Calculated properties

We ran LAK on r2SCAN geometries on an O atom (bonded to 1 Ga and 2 Zn; 3.15 Å from the defect) at an O vacancy holding one H (charge -1; as H on metal; the missing O was bonded to 2 In and 2 Zn; nearest metals Zn at 1.8 Å, Zn at 1.9 Å, In at 2.1 Å, In at 2.6 Å and Zn at 3.7 Å) in amorphous In-Ga-Zn oxide (In:Ga:Zn = 3:1:1) (remark: such values missed their lab check; a learned potential made the glass; it may ionize in a larger cell; metals trap two of the electrons, and in HSE06 such forms are almost never as stable as charge +1) and found that its oxygen-17 quadrupolar coupling C_Q is 4.95 MHz. When an O atom (bonded to 2 In and 1 Ga; 3.24 Å from the defect) at two interstitial H from a split H2 (charge 0; as one H on metal and a hydroxyl; the metals nearest to either H are In at 1.8 Å, Ga at 2.6 Å, In at 2.7 Å, In at 2.7 Å and In at 2.8 Å) in a-In-Ga-O (cation ratio In:Ga = 2:1) is calculated with LAK on r2SCAN geometries (remark: such values missed their lab check; a learned potential made the glass), the oxygen-17 quadrupolar coupling C_Q is 4.01 MHz. We ran r2SCAN with semicore states on an O atom (bonded to 1 In, 1 Ga and 1 Zn at 1.84 to 2.08 Å) in amorphous InGaZnO_x (In/Ga/Zn molar ratio 1/4/1) (defect-free, quenched sample 3) (remark: such values missed their lab check; a learned potential made the glass) and found that its oxygen-17 quadrupolar coupling C_Q is 4.61 MHz. We ran r2SCAN with semicore states on an O atom (bonded to 1 In and 2 Ga at 1.83 to 2.22 Å) in a-In-Ga-O (cation ratio In:Ga = 1:2) (defect-free, quenched sample 4) (remark: such values missed their lab check; a learned potential made the glass) and found that its oxygen-17 quadrupolar coupling C_Q is 4.05 MHz. We ran DFT (r2SCAN) on an O atom (bonded to 3 Ga; 3.33 Å from the defect) (the lower in coupling of 2 such) at an O vacancy holding one H (charge +1; as H on metal; the missing O was bonded to 3 Ga; nearest metals Ga at 1.8 Å, Ga at 2.1 Å, Ga at 2.4 Å, Ga at 3.2 Å and Ga at 3.5 Å) in amorphous-phase Ga₂O₃ (remark: such values missed their lab check; a learned potential made the glass) and found that its oxygen-17 quadrupolar coupling C_Q is 4.54 MHz and its quadrupole asymmetry parameter η is 0.37. When an O atom (bonded to 1 In and 2 Ga at 1.87 to 2.12 Å) in amorphous In-Ga oxide (In:Ga = 1:1) (defect-free, quenched sample 7) is calculated with r2SCAN with semicore states (remark: such values missed their lab check; a learned potential made the glass), the oxygen-17 quadrupolar coupling C_Q is 4.01 MHz. We ran HSE06 on r2SCAN geometries on an O atom (bonded to 2 Ga and 2 Zn; 3.65 Å from the defect) at an O vacancy (charge +2; the missing O was bonded to 2 Ga and 1 Zn; nearest metals Ga at 1.9 Å, Zn at 2.6 Å, Ga at 2.6 Å, Ga at 3.3 Å and Zn at 3.4 Å) in amorphous InGaZnO_x (In/Ga/Zn molar ratio 1/3/2) (remark: such values missed their lab check; a learned potential made the glass) and found that its oxygen-17 quadrupolar coupling C_Q is 2.65 MHz. We ran r2SCAN with semicore states on an O atom (bonded to 3 In at 2.03 to 2.09 Å) in amorphous-phase In₂O₃ (defect-free, quenched sample 6) (remark: such values missed their lab check; a learned potential made the glass) and found that its oxygen-17 quadrupolar coupling C_Q is 5.02 MHz.